Calculated properties

harmonic transition-state theory on optB88-vdW//rev-vdW-DF2 gives the reaction N2H4* → NH2NH* + H* on Mo(110) precovered with 8.9 Cl per nm² (1.12 nm² cell) (remark: the same calculation in rev-vdW-DF2 missed its lab check on clean surfaces' barriers; the barrier may be too high, as the path starts above the reactants' lowest state; the layer rearranges into a higher form than its reference, and a lower one may exist) a log10 of the reaction probability per collision from the gas (300 °C, if the layer doesn't block it) of -10.1.
harmonic transition-state theory on rev-vdW-DF2 gives the reaction Ru(C6H6)(chd)* → Ru(cyclo[CCHCHCHCHCH])(chd)* + H* on Ru(0001) precovered with 1.3 C6H6 per nm² (1.59 nm² cell, chd: 1,3-cyclohexadiene) (remark: this method missed its lab check on clean surfaces' barriers; the barrier may be too high, as the path starts above the reactants' lowest state; any barrier to entering the layer is left out) a log10 of the reaction probability per collision from the gas (300 °C, if the layer doesn't block it) of 0.0.